VW8Mo4 [R-3m]
functional: r2SCAN
remark: metallic, and in good metals electrons carry most of the heat
bulk/shear modulus ratio: 2.08
longitudinal wave velocity: 5.58 km s⁻¹
transverse speed of sound: 3.02 km s⁻¹
average acoustic velocity: 3.37 km s⁻¹
T_Debye: 402 K
minimum lattice contribution to the thermal conductivity: 1.0 W/(m·K)

MgTiZn2 [P4/mmm]
functional: r2SCAN
d_NN(Mg–Zn): 2.75 angstrom
d_NN(Ti–Zn): 2.75 angstrom